DFT results

formula & system & theory & remark & effect of solute on work of separation, per solute atom, Rice-Wang (positive = cohesion-enhancing, negative = embrittling), ground-state solute site on either fracture surface [eV] \\
\hline
Cr solute at the Σ11 (113)/[1-10] symmetrical tilt grain boundary of bcc Mo & one solute atom per 0.99 nm² & RPBE & only its sign in r2SCAN was checked against measurements & 0.51 \\